crystal  space group  functional  remark  energy of mixing from Ni2CuTe6 and Ni2CuS6 in the C2/m structure [meV/atom]
Ni2CuTe2S4  Cm  MACE-MPA-0 (machine-learned potential)  doubtful: it includes the strain energy of another functional's geometry  37.04